First-principles data

When Sc3Ir2CuAl3 (space group P-62m) is calculated with r²SCAN, the density of states at the Fermi level is 0.66 per eV per atom.